Computed values

rev-vdW-DF2 gives Ti(CH3CH(CH3)O)4 adsorbed on Si-terminated C54-TiSi2(111) precovered with 4.4 I per nm² (1.82 nm² cell) a longest C-C bond length within the adsorbate of 1.53 Å, a Ti-O bond length within the adsorbate of 1.81 Å and a C-O bond length within the adsorbate of 1.42 Å.